{"formula": "indium(II) sulfide", "sg": "P63/mmc, hexagonal", "case": "gap: HSE06, wavelength: 589, thickness: 500", "xc": "r²SCAN with spin-orbit coupling, by independent particles and with the shift to HSE06's gap", "polarization anisotropy of the absorption onset with spin-orbit coupling [eV]": 1.31, "linear absorption coefficient at a wavelength of 589 nm including spin-orbit effects [per μm]": 2.09, "maximum theoretical photovoltaic efficiency of a 500 nm thick absorber layer including spin-orbit coupling [%]": 24.2, "ε_∞ (IPA+SOC)": 6.49}
{"formula": "chalcopyrite cadmium silicon diarsenide", "sg": "I-42d, tetragonal", "case": "gap: HSE06, wavelength: 589, thickness: 500", "xc": "r²SCAN with spin-orbit coupling, by independent particles and with the shift to HSE06's gap", "polarization anisotropy of the absorption onset with spin-orbit coupling [eV]": 0.27, "linear absorption coefficient at a wavelength of 589 nm including spin-orbit effects [per μm]": 3.96, "maximum theoretical photovoltaic efficiency of a 500 nm thick absorber layer including spin-orbit coupling [%]": 25.6, "ε_∞ (IPA+SOC)": 10.68}